Calculated properties

Formula & Symmetry & Method & Lowest optical-branch frequency at the BZ center (negative for an imaginary mode) [1/cm] \\
\hline
Li$_2$TeIBr$_5$ & Cm, no. 8 & rVV10 & 56.76 \\